When the (010) surface of Sn2Ge3SeTe4 (space group Imm2) (12.0 Å film) is calculated with r2SCAN, the electron affinity is 3.70 eV.